Computed values

PBEsol+DMFT gives Ti3Te4 (R-3m, rhombohedral) a largest long-lived d-shell local moment in the paramagnetic state of 1.106 μ_B, a highest instantaneous on-site magnetic moment of the d electrons of 1.945 μ_B and a quasiparticle mass enhancement 1/Z of 1.749.
PBEsol+DMFT predicts that TaCrW2C3 (R3m, rhombohedral) has a largest long-lived d-shell local moment in the paramagnetic state of 0.275 μ_B, a highest instantaneous on-site magnetic moment of the d electrons of 1.924 μ_B and a quasiparticle mass enhancement 1/Z of 1.126.
PBEsol+DMFT gives monostrontium ruthenate (P63mc, hexagonal) a largest long-lived d-shell local moment in the paramagnetic state of 0.748 μ_B, a highest instantaneous on-site magnetic moment of the d electrons of 1.665 μ_B and a quasiparticle mass enhancement 1/Z of 1.843.
PBEsol+DMFT gives ordered CoCu2Al2.5In1.5 (C2, monoclinic) a largest long-lived d-shell local moment in the paramagnetic state of 0.102 μ_B, a highest instantaneous on-site magnetic moment of the d electrons of 1.310 μ_B and a quasiparticle mass enhancement 1/Z of 1.155.
PBEsol+DMFT predicts that CoNi5 (C2/m, monoclinic) (biaxially strained by +1% in the (001) plane) has a largest long-lived d-shell local moment in the paramagnetic state of 1.319 μ_B, a highest instantaneous on-site magnetic moment of the d electrons of 1.769 μ_B and a quasiparticle mass enhancement 1/Z of 2.592.
PBEsol+DMFT predicts that Fe10CoPd (C2/m, monoclinic) (ε_[010] = +1%, uniaxial) has a largest long-lived d-shell local moment in the paramagnetic state of 2.356 μ_B and a highest instantaneous on-site magnetic moment of the d electrons of 2.650 μ_B.
PBEsol+DMFT predicts that CuMg3O4 (R-3m, rhombohedral) (in the CdMg3O4 lattice) has a largest long-lived d-shell local moment in the paramagnetic state of 0.938 μ_B and a highest instantaneous on-site magnetic moment of the d electrons of 0.969 μ_B.
PBEsol+DMFT predicts that MgRh4ZnGa2 (P4/mmm) (P4/mmm order with 100% unlike pairs) has a largest long-lived d-shell local moment in the paramagnetic state of 0.035 μ_B, a highest instantaneous on-site magnetic moment of the d electrons of 1.112 μ_B and a quasiparticle mass enhancement 1/Z of 1.116.
PBEsol+DMFT gives V2P (Pnma) a largest long-lived d-shell local moment in the paramagnetic state of 0.191 μ_B, a highest instantaneous on-site magnetic moment of the d electrons of 1.865 μ_B and a quasiparticle mass enhancement 1/Z of 1.265.
PBEsol+DMFT gives Sr2VO3 (C2/m, monoclinic) a largest long-lived d-shell local moment in the paramagnetic state of 2.914 μ_B and a highest instantaneous on-site magnetic moment of the d electrons of 2.995 μ_B.
PBEsol+DMFT gives CaInVF6 (P312, trigonal) (ε_[0001] = +2%, uniaxial) a largest long-lived d-shell local moment in the paramagnetic state of 1.966 μ_B and a highest instantaneous on-site magnetic moment of the d electrons of 2.082 μ_B.
PBEsol+DMFT gives anti-rutile dititanium nitride (ε_[001] = -1.5%, uniaxial) a largest long-lived d-shell local moment in the paramagnetic state of 0.090 μ_B, a highest instantaneous on-site magnetic moment of the d electrons of 1.561 μ_B and a quasiparticle mass enhancement 1/Z of 1.182.
PBEsol+DMFT gives Nd2MnIr2 (C2/m, monoclinic) (in the La2MnIr2 lattice) a largest long-lived d-shell local moment in the paramagnetic state of 3.643 μ_B and a highest instantaneous on-site magnetic moment of the d electrons of 3.788 μ_B.
PBEsol+DMFT gives Fe5Ga (Cmmm, orthorhombic) a largest long-lived d-shell local moment in the paramagnetic state of 2.221 μ_B and a highest instantaneous on-site magnetic moment of the d electrons of 2.560 μ_B.
PBEsol+DMFT predicts that palladium monoselenide (R-3m, rhombohedral) has a largest long-lived d-shell local moment in the paramagnetic state of 0.010 μ_B, a highest instantaneous on-site magnetic moment of the d electrons of 0.863 μ_B and a quasiparticle mass enhancement 1/Z of 1.038.
PBEsol+DMFT predicts that V3Se4 (P-1, triclinic) has a largest long-lived d-shell local moment in the paramagnetic state of 2.143 μ_B and a highest instantaneous on-site magnetic moment of the d electrons of 2.572 μ_B.